{"formula": "bare m-HfO2(001) surface", "case": "surface O atom (bonded to 2 Hf, and to Al of the adsorbate; 0.1 Å above the adsorbate-free surface's top heavy atom) beside reacted AlCl3 (split into AlCl2 (on Hf and O) and Cl (on Hf)), surface coverage 0.95 nm⁻²", "xc": "r2SCAN+rVV10", "remark": "the surface is metastable, as it has a lower form; other products may be lower", "min. O-Hf bond distance [Å]": 2.09, "maximum bond distance r_max(O–Hf) [Å]": 2.10, "O–Al(ads) bond length [Å]": 1.79}